According to r²SCAN, BaPbTi2O6 (Pmm2) has a calculated bandgap of 2.4 eV.

At the GGA-PBEsol level, Bi2Os2O7 (Fd-3m) shows a cell volume per atom of 12 Å³/atom.

According to r²SCAN, CrIn12 (Im-3) (remark: not the ground state; without LO-TO splitting) has a top zone-centre optical mode of 122 1/cm.

At the r²SCAN level, tetragonal scheelite BiVO4 (I41/a) (+0.8% biaxial strain in the (001) plane) shows a hole eff. mass (directional harmonic avg.) of 1.152 m_0, an E(ε) − E(0) of 1.143 meV per atom and a mean in-plane normal stress in the tension-positive convention of 1.784 GPa.

At the LDA level, Mg5S3Se2 (Cm) shows a calculated minimum direct band gap of 2.534 eV.

At the vdW-DF3-opt2 level, GaAlSTeSe (P1) (under biaxial strain of -1.5% in the (100) plane) shows a calculated bandgap of 1.8 eV.

According to r²SCAN, Cu2TiSeTe2 (Cmc21) (uniaxially strained by -1% along [010]) has a first-shell Te bond distance (max.) of 2.900 angstrom.

According to Hartree-Fock, HgZn6Te7 (R3m) (remark: doubtful: differences from other cells or methods may come from unequal k-meshes, smearings or other settings) has a calculated bandgap of 7.5 eV.

According to GGA-PBEsol, Ti3NbCN3 (Amm2) has a mean density of states in a window of roughly ±0.2 eV centred on E_F of 0.349 states/eV per atom, a G_Hill of 196.3 GPa, an E_VRH of 483.3 GPa, a Poisson's ratio from the Hill-averaged bulk and shear moduli of 0.231, an isotropic aggregate V_P of 9.528 km s⁻¹ and a S-wave velocity of the polycrystalline material of 5.636 km s⁻¹.

At the rVV10 level, C5H10F6N2O4Se2 (P21/c) (remark: doubtful) shows a CBM effective mass of 6.69 m_0.

At the r²SCAN level, CaCuBi (P63/mmc) shows a cell volume per atom of 25 Å³/atom.

At the rev-vdW-DF2 level, InSeBr (P3m1) shows a cell volume per atom of 28 Å³/atom.

At the r²SCAN level, rhombohedral Bi2Te3 (R-3m) (+0.8% uniaxial strain along [0001]) shows a calculated minimum direct band gap of 0.723 eV. Measurements on unstrained Bi2Te3 (R-3m) find a smallest direct gap of 0.18 eV.

According to LDA, C4O2Se4 (P21/c) (remark: doubtful) has a CBM effective mass of 1.82 m_0.

At the PET-OMat-S (machine-learned potential) level, Na3Ca3Sb2Bi (P-62m) shows a K_0 of 31 GPa.

According to GFN1-xTB (tight binding), Ge3Si6C (R3m) (under biaxial strain of +1% in the (0001) plane) has a mean density of states in a window of roughly ±0.2 eV centred on E_F of 0.073 states/eV per atom.